Simulation summary

Task: estimate the r2SCAN molecular dynamics result for one impact of a neutral 25 eV Ar atom on amorphous HfO2 with 6.7 OH per nm² (normal incidence, impact parameters 1.81 Å to H (0.8 Å deep) and 1.95 Å to O (1.2 Å deep), slab at 0 K, depth measured from the topmost host atom, positive inward) (remark: one trajectory, not a mean; a learned potential made the glass).
Answer: depth of the projectile (at 37.6 fs) 2.27 Å, depth of the projectile (at 45.9 fs) 2.86 Å, depth of the projectile (at 53.4 fs) 3.12 Å, depth of the projectile (at 77.4 fs) 2.44 Å, depth of the projectile (at 113.4 fs) 0.46 Å and depth of the projectile (at 140.4 fs) -1.10 Å

Task: estimate the r2SCAN+rVV10 result for an NbOI2-type monolayer of NbOClBr (Cl above, Br below) (in a form with the cell's two metals shifted opposite ways, on its own relaxed lattice) (remark: not checked against measurements).
Answer: energy relative to the polar form 3.81 meV per 8-atom cell

Task: estimate the HSE06-D3(BJ)//r2SCAN+rVV10 result for the etch step *PH2 + *PH → *P + PH3(g) (PH3 forming from PH2 and a neighbouring PH; once the site has reacted with 3 HCl) on bare (110) facet of InP (1.47 nm² slab cell) (remark: not checked against measurements; a higher saddle may lie on the way; the initial surface may have a lower form; the reference surface relaxed to a lower form; the saddle covers only a later part of the step).
Answer: activation barrier (from the start of the path) 0.55 eV

Q: What does PBEsol on HSE06 geometries give for Mg on Al's site next to interstitial Cu in α-Al2O3 [R-3c] (charge +1, spin 1/2, about C1 symmetry)?
A: The net spin on all the Al atoms is 0.01 electrons, the net spin on all the Cu atoms is 0.57 electrons, the net spin on all the Mg atoms is 0.00 electrons and the net spin on all the O atoms is 0.43 electrons.

Q: What does HSE06 hybrid DFT give for the C(Ge)–V(Ge) pair in diamond-cubic germanium [#227] (at the measured lattice, charge -1, spin 1/2, about Cs symmetry, nucleus: Ge with 4 Ge at 2.44 to 2.48 Å, 3.55 Å from the atom with the most spin, mean of 2 alike) (remark: sensitive to the k-mesh)?
A: The net spin on the atom (in its Voronoi cell) is 0.044 electrons, the net s spin on the atom (in its PAW sphere) is 0.005 electrons, the net p spin on the atom (in its PAW sphere) is 0.026 electrons and the net d spin on the atom (in its PAW sphere) is 0.001 electrons.

Task: estimate the PBEsol on HSE06 geometries result for an O vacancy with added H (charge -1; 1.4 Å into the amorphous Al2O3 from the interface; nearest its centre are H at 0.0 Å, Al at 1.7 Å and Al at 1.7 Å) in a stack of amorphous Al2O3 on amorphous SiO2 (remark: atoms' shifts narrowly missed their lab check; one small model of the interface; includes a wider rearrangement of the stack).
Answer: initial-state Al 2p binding-energy shift caused by the defect (one atom 2.6 Å from the defect's centre) -0.70 eV, initial-state O 1s binding-energy shift caused by the defect (one atom 2.6 Å from the defect's centre) -0.07 eV, initial-state Al 2p binding-energy shift caused by the defect (one atom 2.7 Å from the defect's centre) -0.67 eV, initial-state O 1s binding-energy shift caused by the defect (one atom 2.7 Å from the defect's centre) -0.13 eV, initial-state O 1s binding-energy shift caused by the defect (one atom 2.9 Å from the defect's centre) -0.54 eV and initial-state Al 2p binding-energy shift caused by the defect (one atom 2.9 Å from the defect's centre) -0.09 eV

Q: What does LAK on r2SCAN geometries give for an In atom (bonded to 5 O; to 6 O without the defect; 2.47 Å from the defect) at an O vacancy (charge +2; the missing O was bonded to 3 In and 1 Ga; nearest metals In at 2.2 Å, In at 2.3 Å, In at 2.5 Å, Ga at 2.6 Å and Ga at 3.1 Å) in non-crystalline In–Ga–Zn oxide with [In]:[Ga]:[Zn] = 2:1:3 (remark: such values missed their lab check, which had only other elements; a learned potential made the glass)?
A: The quadrupole coupling C_Q of ¹¹⁵In is 119 MHz.

Q: What does r2SCAN+rVV10 give for the band of the C-H stretch of CH3 bonded to Ru and Si (the lower in wavenumber of 2 such; 2 modes per cell) at the reacting site after the step SiHMe3 → SiMe3* + H* on bare (0001)-oriented Ru (1.0 nm² per periodic cell) (remark: the product may have lower forms)?
A: The mean length of the stretching bonds is 1.127 Å and the Cartesian force constant between the bond's two atoms (along the bond) is 20.9 eV/Å².

Task: estimate the HSE06 hybrid DFT result for an O vacancy near the amorphous SiO2/β-Ga2O3(010) interface (4.3 Å deep in the a-SiO2 layer measured from interface 1, bonded to 2 Si) (remark: one site in one model).
Answer: net spin moment (charge state +1) 1 μB, shortest distance across the vacancy, Si-Si (charge state +1) 2.74 Å and largest Hirshfeld spin of one atom, on Si (charge state +1) 0.32 μB

Task: estimate the HSE06 hybrid DFT result for oxygen interstitial defect in a-Ga-Zn-O, Ga/Zn = 1/2 (at a site where it rests at charge 0 as a peroxide ion, with O bonded to Zn at 1.97 Å, Zn at 2.04 Å, Zn at 2.20 Å, and O bonded to Zn at 2.01 Å, Ga at 2.20 Å, Zn at 2.50 Å) (remark: a learned potential made the glass; not checked against measurements, and a related check on crystals missed; the RPA puts such levels lower in energy; one site in one model).
Answer: transition level below conduction band (0/-2) 1.10 eV

Q: What does r2SCAN+rVV10 give for the etch step (*N)3SiF + HF(g) → (*N)2SiF2 + *NH (HF breaking the Si-N back bond, with a neighbouring group of the surface as the proton's relay) on β-Si3N4(10-10) with NH2 and NH coverages of 4.5 and 4.5 nm⁻² (A_cell = 1.32 nm²)?
A: The zero-point correction to the activation barrier (from the adsorbed state) is -0.06 eV, the zero-point correction to the transition-state energy (relative to the separated reactants) is -0.01 eV, the zero-point correction to the adsorption energy before reaction is 0.06 eV and the zero-point correction to the reaction energy (from the separated reactants to the product) is 0.12 eV.

Q: What does r2SCAN ΔSCF on r2SCAN+rVV10 geometries give for a Cl atom (bonded to B; accepting an H bond from O) of intact adsorbed BCl3 on hydroxylated (-111) surface of monoclinic ZrO2 with 4.5 bridging OH groups per nm² (surface coverage 0.75 nm⁻²) (remark: not checked against measurements; a bond of the surface opens)?
A: The core-level Cl 2p3/2 binding-energy shift (relative to Cl bonded to B in gaseous BCl3) is -2.54 eV, the initial-state part of the Cl 2p3/2 shift (relative to Cl bonded to B in gaseous BCl3) is -0.96 eV and the final-state (screening) part of the Cl 2p3/2 shift (relative to Cl bonded to B in gaseous BCl3) is -1.58 eV.